Computed values

Ba2SrIn (P4mm), Ca substituting for Ba (12-fold site), 1 in 16 / r2SCAN / lattice parameter a 4.206 Å / lattice parameter c 11.09 Å / average bond length at the dopant site (12 nearest neighbors) 4.430 Å / atomic volume change ΔΩ/Ω0 -1.456 %
Ta2Ge (tantalum germanide) (I4/mcm), Sn replacing Ge (Sn(Ge)), Sn doping level: 12.5% / r2SCAN / lattice parameter a 6.221 Å / lattice parameter c 5.293 Å / average bond length at the dopant site (10 nearest neighbors) 2.747 Å / atomic volume change ΔΩ/Ω0 2.036 %
intermetallic LaYOs4 (F-43m), Lu replacing Y (Lu(Y)), 1 in every 4 substituted / r2SCAN / lattice parameter a 7.634 Å / average bond length at the dopant site (16 nearest neighbors) 3.180 Å / atomic volume change ΔΩ/Ω0 -0.335 %
MnAl12 (Im-3), Ag substituting for Mn, 1 in 4 / r2SCAN / lattice parameter a 7.460 Å / average bond length at the dopant site (12 nearest neighbors) 2.787 Å / atomic volume change ΔΩ/Ω0 1.845 %
gamma-GeSe, Au replacing Ge (Au(Ge)) (site 1 of 2), 1 in every 16 substituted / r2SCAN+rVV10 / lattice parameter a 3.720 Å / lattice parameter c 15.58 Å / average bond length at the dopant site (3 nearest neighbors) 2.664 Å / atomic volume change ΔΩ/Ω0 -1.665 %
Ag4Hg2Sn2S5ClSe2 (Cm), widely separated impurity pair / r2SCAN / lattice parameter a 15.02 Å / unit-cell edge length b 16.07 Å / lattice parameter c 8.395 Å / closest separation of the Cl atom pair 6.351 Å
CdSn4Te5 (cadmium tin telluride) (I4) / r2SCAN / lattice parameter a 9.966 Å / lattice parameter c 6.326 Å / calculated density 6.477 g/cm^3 / mean distance to the closest neighbouring atom 3.106 Å / minimum distance between any two atoms 3.076 Å
TiNbCN (P-6m2), P replacing C (P(C)) (next to 5 Nb), P doping level: 8.33% / r2SCAN / lattice parameter a 3.645 Å / lattice parameter c 13.02 Å / average bond length at the dopant site (5 nearest neighbors) 2.331 Å / atomic volume change ΔΩ/Ω0 2.108 %
In3Ga3As2Sb4 (Pmm2), Cd replacing Ga (Cd(Ga)) (site 1 of 3), 1 in every 6 substituted / r2SCAN / lattice parameter a 4.356 Å / unit-cell edge length b 4.394 Å / lattice parameter c 18.87 Å / average bond length at the dopant site (4 nearest neighbors) 2.769 Å / atomic volume change ΔΩ/Ω0 1.047 %
BaCo2P4 (barium cobalt phosphide) (I4/mmm) / r2SCAN / lattice parameter a 6.592 Å / lattice parameter c 5.518 Å
intermetallic Ta3Mo4 (R-3m) / r2SCAN / lattice parameter a 4.509 Å / lattice parameter c 19.70 Å / calculated density 13.31 g/cm^3 / mean distance to the closest neighbouring atom 2.728 Å / minimum distance between any two atoms 2.709 Å
CuBi4Te7 (copper bismuth telluride) (P-3m1) / r2SCAN+D3(BJ) / lattice parameter a 4.296 Å / lattice parameter c 24.09 Å